Simulation summary

With r2SCAN+U, we obtain for NiSeO₂ in P1, #1 a formation energy of -0.66 eV/atom.